Calculations on orthorhombic VWO4 (space group Pmma) with GGA-PBE yield a density of states within about 0.4 eV of the Fermi level of 0.516 states/eV per atom, a spin polarisation near the Fermi level of 30.10 % and a largest spin moment on one atom of 1.400 μB.
With GGA-PBE, we obtain for monoclinic SnNb2WS8 (space group C2/m) (cell parameters taken from WTi2SnS8) a density of states within about 0.4 eV of the Fermi level of 0.397 states/eV per atom.
Calculations on Ag5In3Bi4 (space group Pmm2) (on the lattice of Ag5In3Sb4) with GGA-PBEsol yield a density of states within about 0.4 eV of the Fermi level of 0.374 states/eV per atom.
With LDA, we obtain for orthorhombic Ti2CN (space group Cmmm) ([100], [010] shear strain component = +1.5%) a density of states within about 0.4 eV of the Fermi level of 0.308 states/eV per atom.
With GGA-PBEsol, we obtain for orthorhombic GaIn3Y2N6 (space group Pmm2) (pressure: 4 GPa) a density of states within about 0.4 eV of the Fermi level of 0.046 states/eV per atom.
With GGA-PBEsol, we obtain for tetragonal In3Rh (space group P42/mnm) a density of states within about 0.4 eV of the Fermi level of 0.326 states/eV per atom.
Calculations on orthorhombic TaWNb2O8 (space group Pmmm) with GGA-PBEsol yield a density of states within about 0.4 eV of the Fermi level of 0.446 states/eV per atom.
With RPBE, we obtain for orthorhombic SnGeSi (space group Pmm2) (uniaxially strained by +0.75% along [001]) a density of states within about 0.4 eV of the Fermi level of 0.093 states/eV per atom.